## orthorhombic tantalum(V) nitride, ruthenium replacing tantalum (Ru$_{\mathrm{Ta}}$), on the 8f site with 6 N neighbours at a mean 2.09 Å
r2SCAN with HSE06 band edges results
remark: a charge may not be stable; such peaks were too low in GaN
emission peak energy for radiative hole capture in charge state -1: 0.97 eV

## H-covered Si(001)-2×1, with its top layer of Ge, reaction H* + H* → H2(g) (recombinative desorption; both atoms leave one Ge atom) with both atoms from the first of two neighbouring top atoms that aren't dimerised (GeH-H and GeH-H), 2.36 nm² cell
ωB97M-V//r2SCAN+rVV10 with a CCSD(T) cluster correction results
remark: not checked against measurements
overall reaction energy, products separated: 1.15 eV
reaction energy to the adsorbed products, before desorption: 1.35 eV

## H-transfer step from adsorbed CH$_{3}$CCH to the Ru(0001) surface, CH$_{3}$CCH* → CH$_{3}$CC* + H*
rev-vdW-DF2 results
remark: not checked against measurements
ΔE of reaction with adsorbates at infinite separation: -0.12 eV

## adsorbate-free Cu(111), surface Cu atom (bonded to 9 Cu, and to In of the adsorbate; level with the adsorbate-free surface's top heavy atom; one of 3 alike) beside reacted InMe3 (split into CH3In (on Cu) and 2 × CH3 (on Cu)), coverage 1.14 per nm²
r2SCAN ΔSCF on r2SCAN+rVV10 geometries results
remark: its lab check passed, but had no case like this; other products may be lower
Cu 2p3/2 BE (vs. E$_{F}$, one-point calibration to experiment): 932.89 eV
Cu 2p3/2 BE shift from the substrate signal: 0.09 eV
initial-state term of ΔE$_{B}$(Cu 2p3/2) relative to the substrate line: 0.09 eV
final-state (screening) contribution to the Cu 2p3/2 binding energy shift from the substrate line: 0.00 eV